Relaxed structures from a DFT study of the aqueous equilibrium [Pb(C3H4N2)(H2O)5]²⁺ + C3H4N2 ⇌ [Pb(C3H4N2)2(H2O)4]²⁺ + H2O; ligand, in any protonation state: pyrazole

They can include metastable forms and fragments. Learned potentials proposed many of the starting structures.

A dissolved species (6 C, 14 H, 4 N, 3 O and 1 Pb atoms, charge +2, singlet), relaxed in B3LYP-D4 in a continuum of water:
28
pbc="F F F"
Pb 0.556 -0.427 1.903
C 2.37 -0.867 -2.319
C 3.159 0.23 -1.984
C 2.841 0.503 -0.64
N 1.927 -0.368 -0.194
N 1.654 -1.186 -1.223
H 2.27 -1.436 -3.241
H 3.864 0.756 -2.623
H 3.221 1.282 0.018
C -3.044 0.859 -0.63
C -2.104 1.45 -1.469
C -0.863 1.2 -0.855
N -1.044 0.507 0.277
N -2.366 0.308 0.396
H -4.129 0.792 -0.688
H -2.291 1.986 -2.397
H 0.138 1.481 -1.174
O -2.064 -1.037 2.828
O 1.353 2.075 1.883
O -0.184 -2.534 0.482
H 0.87 2.596 2.545
H -2.166 -1.99 2.983
H -1.146 -2.558 0.349
H -2.266 -0.621 3.681
H -2.709 -0.205 1.216
H 1.153 2.505 1.035
H 0.968 -1.932 -1.085
H 0.032 -3.37 0.927

A dissolved species (6 C, 16 H, 4 N, 4 O and 1 Pb atoms, charge +2, singlet), relaxed in B3LYP-D4 in a continuum of water:
31
pbc="F F F"
Pb -1.174 -1.497 0.192
C 0.863 2.327 -1.193
C 0.223 2.942 -0.121
C -0.638 1.957 0.397
N -0.529 0.829 -0.315
N 0.386 1.07 -1.268
H 1.609 2.688 -1.899
H 0.36 3.961 0.234
H -1.318 2.007 1.244
C 3.154 -0.232 1.275
C 3.561 -1.054 0.229
C 2.394 -1.74 -0.162
N 1.357 -1.365 0.594
N 1.835 -0.451 1.453
H 3.696 0.478 1.896
H 4.561 -1.145 -0.189
H 2.258 -2.476 -0.953
O -0.789 -0.47 2.651
O -2.824 -0.833 -2.034
O -0.135 -1.528 -2.265
O -3.218 0.077 1.281
H 0.295 -2.356 -2.531
H -4.021 -0.449 1.416
H -3.68 -1.288 -2.048
H -1.651 -0.014 2.663
H 1.197 -0.031 2.131
H 0.614 0.324 -1.93
H -0.859 -1.165 3.324
H -3.495 0.816 0.716
H -0.988 -1.495 -2.735
H -3.044 0.111 -2.051

A dissolved species (6 C, 12 H, 4 N, 2 O and 1 Pb atoms, charge +2, singlet), relaxed in B3LYP-D4 in a continuum of water:
25
pbc="F F F"
Pb 0.017 2.078 -1.093
C 0.121 -2.528 -1.287
C 1.073 -2.306 -2.275
C 1.169 -0.905 -2.373
N 0.333 -0.323 -1.505
N -0.292 -1.319 -0.856
H -0.289 -3.443 -0.863
H 1.621 -3.052 -2.844
H 1.795 -0.294 -3.022
C 0.086 0.153 3.052
C -1.299 0.287 3.027
C -1.579 0.925 1.806
N -0.44 1.158 1.139
N 0.555 0.685 1.908
H 0.762 -0.275 3.79
H -2.007 -0.032 3.788
H -2.535 1.221 1.378
O 2.397 1.563 -0.041
O -2.472 1.436 -1.334
H -2.684 0.538 -1.03
H 2.921 0.964 -0.6
H 2.946 2.357 0.069
H -0.984 -1.115 -0.137
H -2.734 1.454 -2.269
H 1.519 0.775 1.571

A dissolved species (6 C, 10 H, 4 N, 1 O and 1 Pb atoms, charge +2, singlet), relaxed in B3LYP-D4 in a continuum of water:
22
pbc="F F F"
Pb 0.401 -2.035 -1.4
C -2.829 1.022 -0.342
C -3.333 0.021 0.483
C -2.458 -1.065 0.309
N -1.491 -0.74 -0.561
N -1.732 0.525 -0.945
H -3.167 2.037 -0.543
H -4.212 0.072 1.121
H -2.475 -2.055 0.764
C 1.929 0.592 2.064
C 3.166 0.323 1.488
C 2.878 -0.498 0.383
N 1.558 -0.709 0.296
N 1 -0.041 1.32
H 1.644 1.178 2.935
H 4.14 0.673 1.821
H 3.551 -0.942 -0.349
O 0.589 0.131 -2.626
H 1.44 0.58 -2.476
H 0.515 0.027 -3.591
H -1.105 0.968 -1.62
H -0.008 -0.064 1.468

A dissolved species with 12 outer waters (6 C, 38 H, 4 N, 15 O and 1 Pb atoms, charge +2, singlet), relaxed in B3LYP-D4 in a continuum of water:
64
pbc="F F F"
Pb 1.137 -0.857 0.722
C 3.227 -0.681 -3.406
C 3.892 0.451 -2.944
C 3.457 0.604 -1.613
N 2.594 -0.367 -1.294
N 2.468 -1.134 -2.388
H 3.239 -1.188 -4.369
H 4.591 1.076 -3.493
H 3.721 1.365 -0.881
C -2.257 1.564 -1.168
C -1.402 1.786 -2.245
C -0.229 1.077 -1.925
N -0.367 0.472 -0.74
N -1.595 0.781 -0.296
H -3.271 1.902 -0.964
H -1.602 2.373 -3.138
H 0.697 0.99 -2.488
O -1.366 -0.861 1.852
O 1.751 1.561 1.412
O 0.403 -2.561 -1.117
H 1.453 1.677 2.348
H -1.81 -1.729 1.716
H -0.523 -2.33 -1.378
H -1.424 -0.611 2.801
H -1.89 0.363 0.599
H 1.224 2.229 0.904
H 1.811 -1.921 -2.352
H 0.306 -3.425 -0.655
O 0.682 2.043 3.888
H 0.143 2.8 3.521
H 1.23 2.418 4.594
O -0.868 3.856 2.646
H -0.483 3.826 1.742
H -1.68 3.298 2.612
O -3.042 2.134 2.866
H -2.57 1.45 3.395
H -3.312 1.678 2.054
O 4.142 2.928 1.123
H 3.343 2.377 1.303
H 4.432 3.247 1.991
O 0.434 3.624 0.184
H 1.235 4.156 -0.062
H -0.051 3.468 -0.641
O -1.423 0.358 4.288
H -1.574 0.056 5.196
H -0.606 0.916 4.304
O 2.806 4.836 -0.349
H 3.366 4.228 0.195
H 2.927 5.714 0.043
O -1.269 -6.139 -2.058
H -0.91 -5.733 -1.233
H -0.488 -6.389 -2.575
O -0.382 -4.848 0.212
H -1.154 -4.363 0.598
H 0.052 -5.303 0.949
O -2.801 -4.238 -3.3
H -2.226 -4.943 -2.905
H -2.465 -4.112 -4.201
O -2.447 -3.195 0.891
H -3.328 -3.527 1.121
H -2.527 -2.814 -0.02
O -2.261 -2.19 -1.635
H -2.652 -1.353 -1.926
H -2.509 -2.875 -2.313

A dissolved species with 12 outer waters (6 C, 40 H, 4 N, 16 O and 1 Pb atoms, charge +2, singlet), relaxed in B3LYP-D4 in a continuum of water:
67
pbc="F F F"
Pb 0.01 -0.656 -0.024
C 2.438 2.7 -1.953
C 1.872 3.536 -0.994
C 0.968 2.717 -0.291
N 0.982 1.479 -0.796
N 1.878 1.487 -1.796
H 3.188 2.878 -2.72
H 2.091 4.586 -0.821
H 0.319 2.963 0.545
C 4.045 1.21 1.072
C 4.645 0.358 0.146
C 3.792 -0.759 0.09
N 2.751 -0.602 0.923
N 2.933 0.595 1.514
H 4.329 2.194 1.438
H 5.565 0.526 -0.408
H 3.877 -1.664 -0.509
O 0.677 1.259 3.047
O -1.871 -0.214 -1.687
O 1.281 -1.211 -2.189
O -1.442 1.17 1.192
H 1.563 -2.157 -2.075
H -2.206 0.614 1.5
H -2.638 -0.748 -1.338
H -0.065 1.36 2.414
H 2.191 0.951 2.148
H 2.058 0.609 -2.29
H 0.498 0.401 3.496
H -1.792 1.729 0.462
H 0.649 -1.181 -2.946
H -2.128 0.736 -1.554
O 0.394 -4.177 0.57
H 0.841 -3.651 1.277
H -0.475 -3.762 0.456
O -2.217 -2.36 3.519
H -1.336 -1.992 3.776
H -2.018 -3.189 3.058
O 0.217 -1.264 4.144
H 0.486 -1.384 5.067
H 0.838 -1.822 3.607
O -5.619 0.517 3.214
H -6.339 0.721 2.596
H -5.433 1.361 3.655
O -0.656 -0.639 -4.029
H -1.26 -0.523 -3.25
H -1.111 -1.228 -4.649
O 2.001 -3.741 -1.606
H 1.398 -3.948 -0.846
H 1.818 -4.422 -2.27
O -0.915 3.716 -2.943
H -0.566 3.056 -3.595
H -0.128 4.023 -2.466
O 1.764 -2.688 2.439
H 2.162 -1.956 1.891
H 2.513 -3.172 2.818
O -3.909 -1.54 -0.552
H -3.777 -1.229 0.382
H -3.811 -2.504 -0.518
O -2.397 2.381 -1.131
H -3.312 2.687 -1.211
H -1.868 2.911 -1.788
O 0.048 1.914 -4.767
H 1.016 1.937 -4.722
H -0.194 0.984 -4.539
O -3.412 -0.524 1.915
H -3.008 -1.204 2.513
H -4.193 -0.158 2.392

A dissolved species with 12 outer waters (6 C, 42 H, 4 N, 17 O and 1 Pb atoms, charge +2, singlet), relaxed in B3LYP-D4 in a continuum of water:
70
pbc="F F F"
Pb -0.486 0.103 -0.039
C 1.61 3.819 -1.841
C 0.995 4.577 -0.849
C 0.19 3.658 -0.145
N 0.307 2.438 -0.675
N 1.169 2.552 -1.695
H 2.314 4.084 -2.628
H 1.114 5.641 -0.662
H -0.459 3.821 0.714
C 4.021 1.178 0.678
C 4.325 0.268 -0.331
C 3.093 -0.346 -0.639
N 2.118 0.146 0.129
N 2.698 1.067 0.914
H 4.637 1.881 1.234
H 5.296 0.081 -0.781
H 2.874 -1.116 -1.375
O 0.222 1.034 2.338
O -2.607 1.288 -1.446
O 0.508 -0.106 -2.485
O -3.006 -0.284 1.658
H 0.705 -1.071 -2.51
H -2.727 0.183 2.473
H -2.84 0.525 -2.037
H -0.586 1.211 2.868
H 2.125 1.575 1.588
H 1.385 1.718 -2.246
H 0.651 0.258 2.779
H -3.661 0.314 1.226
H -0.108 0.082 -3.231
H -2.307 1.998 -2.053
O 0.038 -2.382 1.231
H -0.866 -2.757 1.143
H 0.667 -2.974 0.761
O 2.194 -3.646 0.06
H 2.793 -3.201 0.716
H 2.336 -4.598 0.169
O -1.749 3.137 -3.385
H -1.015 3.742 -3.19
H -2.434 3.693 -3.788
O -1.172 0.678 -4.521
H -0.822 0.721 -5.424
H -1.353 1.608 -4.25
O 0.882 -2.818 -2.218
H 1.188 -3.362 -2.959
H 1.423 -3.097 -1.442
O -4.678 1.417 0.27
H -4.762 2.292 0.678
H -3.961 1.512 -0.41
O -3.088 -0.806 -3.12
H -2.445 -0.447 -3.765
H -2.633 -1.573 -2.688
O -1.911 -2.931 -1.853
H -0.93 -2.915 -1.901
H -2.142 -2.902 -0.899
O 1.434 -1.253 3.221
H 0.838 -1.761 2.616
H 1.257 -1.581 4.132
O 3.652 -2.361 1.985
H 4.16 -1.644 1.571
H 2.93 -1.907 2.485
O -2.626 -2.823 0.854
H -3.242 -3.449 1.262
H -2.861 -1.924 1.202
O 1.033 -2.127 5.825
H 0.527 -2.952 5.883
H 0.525 -1.495 6.359
O -2.116 1.272 3.822
H -2.577 2.121 3.912
H -2.061 0.916 4.724
